Simulation summary

beta-Sn (I41/amd) was studied in vdW-DF-cx, where its lowest optical-branch frequency at the BZ center (negative for an imaginary mode) equals 40.26 cm⁻¹. Within MACE-MPA-0 (machine-learned potential), rhombohedral MgAl2N2 (R-3m) is found to have a lowest optical-branch frequency at the BZ center (negative for an imaginary mode) of 146.5 cm⁻¹. trigonal Al3P2As (P3m1) was studied in DFT (r2SCAN), where its lowest optical-branch frequency at the BZ center (negative for an imaginary mode) equals 83.88 cm⁻¹, its one-third of the trace of the high-frequency dielectric tensor equals 7.602, its long-wavelength index of refraction (isotropic average) equals 2.757 and its double refraction (ne − no) equals 0.001. hexagonal GaTaC2 (P63mc) was studied in RPBE, where its lowest optical-branch frequency at the BZ center (negative for an imaginary mode) equals 67.30 cm⁻¹ and its one-third of the trace of the high-frequency dielectric tensor equals 13.85.